Formula & Case & Theory & Remark & Result \\
\hline
reaction Rh(C2H4)2Cp(g) + 3/2 SiH2Cl2(g) → RhSi(s) + CpH(g) + 1/2 SiCl2(g) + 2 C2H4(g) + 2 HCl(g) & - & CCSD(T) with measured sublimation enthalpies and rev-vdW-DF2's formation energy of the solid & - & reaction enthalpy at 298 K 0.66 eV \\
amorphous In-Ga-Zn oxide (In:Ga:Zn = 4:2:3) & O atom (bonded to 1 In and 2 Ga; 2.59 Å from the defect) at interstitial H (charge +1; as a hydroxyl; nearest metals Ga at 2.4 Å, In at 2.7 Å, Ga at 2.8 Å, In at 2.8 Å and In at 2.8 Å) & DFT-r2SCAN & not checked against measurements; a learned potential made the glass; without the cell's charged background, about 0.2 eV higher per unit of positive charge; with the core hole its sign may differ & initial-state O 1s binding-energy shift (relative to its element's mean in the defect-free film) 0.42 eV; initial-state O 1s binding-energy shift (relative to the same atom without the defect) 0.09 eV \\